First-principles data

AgAuF4 (space group C2/m) / r2SCAN meta-GGA / formation enthalpy -1.27 eV per atom
rhombohedral CsGeI₃ / r2SCAN+rVV10 / density 4.63 g/cc / formation energy with respect to competing phases -14 meV/atom / cohesive energy 2.77 eV per atom
Zr₆Rh₂Ag (space group I4/mcm) / r2SCAN meta-GGA / elastic shear modulus 12 GPa / modulus of elasticity in tension 36 GPa
GdMg4Pd3Ag2 (space group P2/m) / r2SCAN meta-GGA / density 7.30 g/cc / formation energy with respect to competing phases 30 meV/atom / cohesive energy 3.40 eV per atom / electronic density of states at the Fermi level N(EF) 0.35 per eV per atom
K₂PtC₂ (space group P6₃/mmc) / r2SCAN meta-GGA / elastic shear modulus 18 GPa / modulus of elasticity in tension 47 GPa
Al2SiCN2 (space group P3m1) / r2SCAN meta-GGA / density 3.26 g/cc / formation energy with respect to competing phases 27 meV/atom / cohesive energy 6.00 eV per atom
V6GaSb (space group Pm-3) / r2SCAN meta-GGA (remark: the magnetic order is undecided) / net spin moment 0.17 Bohr magnetons per atom
TaVW₂B₆ (space group Amm2) / r2SCAN meta-GGA / density 11.94 g/cc / cohesive energy 7.15 eV per atom / electronic density of states at the Fermi level N(EF) 0.36 per eV per atom
Li₉MoTc₇O₃₂ (space group Cm) / r2SCAN meta-GGA / net spin moment 0.00 Bohr magnetons per atom
NaGd₃As₂S₂ (space group R-3m) / r2SCAN+rVV10 / density 6.11 g/cc / formation energy with respect to competing phases 11 meV/atom / cohesive energy 5.21 eV per atom
Sr2H3Cl (space group P-3m1) / r2SCANh / volume 16.9 Å^3/atom
FeAlSb₂O₈ (space group P2/m), element: Fe / PBEsol+U+V / mean Hubbard parameter U from linear-response calculations 6.38 eV / average metal–ligand intersite Hubbard V from linear response 1.24 eV / d character of the VBM (PBEsol+U+V) 0.0 %
CuTe2Br (space group P21/c) / r2SCAN+D4 / density 5.66 g/cc / formation energy with respect to competing phases -40 meV/atom
Co₄Ta₅Te₆ (space group P-3m1) / r2SCAN+rVV10 (remark: the magnetic order is undecided) / largest local moment 0.61 μB / magnetisation μ0M 0.03 T / magnitude of the spin polarisation of the Fermi-level density of states 20 % / magnetic energy difference ΔE = E_other − EFM (lowest-energy other order) 0.0 meV per magnetic atom
TlHgBr₃ (space group Pnma) / HSE06 hybrid DFT / theoretical Eg 2.92 eV
SrTh₂O₄(O₂) (space group P6₃/mmc) / r2SCAN meta-GGA / volume 15.1 Å^3/atom